Computed values

In4Sb4SeSTe10 [P1, #1] by DFT-LDA (remark: doubtful: it includes the strain energy of another functional's geometry) -> E_f -0.18 eV atom⁻¹